Calculated properties

r2SCAN+rVV10 predicts that O on Te's site beside a vacancy of Te in the same plane in free-standing monolayer 2H-MoTe2 has a charge state with the lowest formation energy at midgap E_F of 0.00 e.

rev-vdW-DF2 gives Sn on B's site beside Cl on N's site in free-standing monolayer h-BN a charge state with the lowest formation energy at midgap E_F of 0.00 e.

r2SCAN+rVV10 gives interstitial sulfur embedded within a suspended 2H-phase WS2 monolayer subjected to 2% equibiaxial tension a charge state with the lowest formation energy at midgap E_F of 0.00 e.

HSE06 gives W on S's site in free-standing monolayer 2H-MoS2 a charge state with the lowest formation energy at midgap E_F of 0.00 e, a q_max (stable charge states) of 1 e and a minimum stable charge state of -1 e.

HSE06 gives substitutional defect Re_W in an unsupported 2H-WSe2 sheet one monolayer thick a charge state with the lowest formation energy at midgap E_F of 1 e, a q_max (stable charge states) of 1 e and a minimum stable charge state of -1 e.

dielectric-dependent range-separated hybrid r2SCAN gives the Na adatom defect in free-standing monolayer MoSe2 (2H phase) a charge state with the lowest formation energy at midgap E_F of 1 e, a q_max (stable charge states) of 1 e and a minimum stable charge state of 0.00 e.

HSE06 predicts that Pd_S defect in a free-standing 1T-SnS2 monolayer (remark: a further charge may be stable) has a charge state with the lowest formation energy at midgap E_F of 0.00 e, a q_max (stable charge states) of 2 e and a minimum stable charge state of 0.00 e.

rev-vdW-DF2 gives an adatom of C on free-standing monolayer phosphorene a charge state with the lowest formation energy at midgap E_F of 0.00 e.